Within DFT (PBE), the ordered PtGe0.5Si0.5(100) surface (space group Pmn21) (5.5 Å film) is found to have a work function of 4.74 eV.
the TaNb2C3(001) surface (space group Immm) (14.3 Å film) was studied in SevenNet-0 (machine-learned potential), where its surface energy per unit area equals 2.75 J/m^2.
the Si4C(100) surface (space group I-4m2) (7.0 Å film) was studied in DFT (PBEsol) (remark: doubtful: the cells may differ in a second way, such as a distortion that only some of them made, so their differences needn't come from the stated change), where its work function equals 4.81 eV.
A neutral Se vacancy (site 1 of 4) in Sn3GeSe8 (space group C2/m) (24-atom cell) was studied in PBE+D3(BJ), where its average outward displacement of the defect's nearest neighbors equals 0.025 angstrom and its maximum host-atom displacement Δr_max equals 0.565 angstrom.
A (111) thin film of Ni3Fe (about 8 Å thick, with Co for the outermost Ni) was studied in DFT (PBE) (remark: doubtful), where its spin polarization near the Fermi level equals -72.25 %.
A two-dimensional (2D) nanosheet of ordered W0.5Mo0.5Te2 (space group C2/m) (1 layer) was studied in rev-vdW-DF2, where its formation energy equals -0.07 eV/atom.
Within DFT-LDA, MgCdHgTe3 (space group Imm2) is found to have a directional harmonic mean hole mass ⟨1/mh*⟩⁻¹ of 0.144 m₀.
Experimentally, VO2 (P21/c) has a work function of 4.81 eV. The (100) surface of rutile VO2 (space group P42/mnm) (4.5 Å film) was studied in DFT (PBEsol), where its work function equals 5.39 eV.
the marcasite-type NiSb2(100) surface (5.2 Å film) was studied in DFT-LDA, where its work function equals 4.63 eV.
Within WC, the V_P^0 defect (site 4 of 4) in Al3P2As (space group P1) (24-atom cell) (remark: doubtful) is found to have a total magnetic moment per cell of 0.264 Bohr magnetons and a largest atomic spin magnetic moment of 0.017 Bohr magnetons.
The P_Se defect (site 2 of 4) in Cd3Hg3S2Se4 (space group P3m1) (1 in 12) was studied in MACE-MPA-0 (machine-learned potential), where its substitution energy E_sub equals 0.94 eV.
Al substituting for Si (site 1 of 3) in GeSi7 (space group R3) (under -1.5% of biaxial strain in the (0001) plane ({111} on the underlying cubic axes), 1 in 28) was studied in SevenNet-l3i5 (machine-learned potential), where its substitution energy E_sub equals 0.23 eV.